Crystal & Space group & Theory & Magnetic moment per atom [μ_B/atom] \\
\hline
GeSb2O7 & C2/c, #15 & r2SCAN+rVV10 & 0.0 \\
Cu4HfO4 & Pcca & r2SCAN+rVV10 & 0.0 \\
InOsO4 & P2/c, #13 & r²SCAN & 0.0 \\
AuGeN & Pca21, #29 & r²SCAN & 0.0 \\